When K2NaAsO4 in P21/m is calculated with r2SCAN, the mean Bader charge (K) is 0.86 e, the mean Bader charge (Na) is 0.88 e, the mean Bader charge (As) is 2.75 e and the mean Bader charge (O) is -1.34 e. We ran r2SCAN+rVV10 on OsOCl3 in No. 136 and found that its mean Bader charge (Os) is 1.95 e, its mean Bader charge (O) is -0.90 e and its mean Bader charge (Cl) is -0.35 e. When Ti4Ir2Pd3 in C2/m is calculated with r2SCAN, the mean Bader charge (Ti) is 1.47 e, the mean Bader charge (Ir) is -1.64 e and the mean Bader charge (Pd) is -0.87 e. When Rb3NdTb2S6 in No. 12 is calculated with r2SCAN+rVV10, the mean Bader charge (Rb) is 0.80 e, the mean Bader charge (Nd) is 1.96 e, the mean Bader charge (Tb) is 1.97 e and the mean Bader charge (S) is -1.38 e.